ZnSiN2 (P3m1) by DFT (PBEsol) -> bulk modulus K 185 GPa
CoPd5Si2Ge (Amm2) by PET-OMat-S (machine-learned potential) -> bulk modulus K 159 GPa
RuIr2Ni (P3m1) by MACE-MPA-0 (machine-learned potential) -> bulk modulus K 312 GPa
Co3PdSi8 (Cmmm) by SevenNet-0 (machine-learned potential) -> bulk modulus K 150 GPa
AgRbCl2 (P4/mmm) by DFT (PBEsol) -> bulk modulus K 29 GPa
ordered LaSb0.25As0.75 (Pm-3m) by AM05 -> bulk modulus K 62 GPa
Sn2Cu3Ni3 (Pmm2) by PET-OMat-S (machine-learned potential) -> bulk modulus K 137 GPa
InBPSb (Pmm2) by PET-MAD-S 1.6 (machine-learned potential) (remark: doubtful: the cell is unstable against strain in DFT) -> bulk modulus K 66 GPa